Within HSE, the yttrium bismuth indium oxide Y₂BiInO₇ (#2) is found to have a computed smallest direct band-gap energy E_g,dir of 3.12 eV.
the cesium copper thorium sulfide Cs₂Cu₂ThS₄ (#58) was studied in HSE, where its computed smallest direct band-gap energy E_g,dir equals 2.88 eV, its computed band gap including spin-orbit coupling equals 2.86 eV, its calculated density equals 4.48 g cm⁻³ and its E_compound − E_competing phases equals 78 meV atom⁻¹.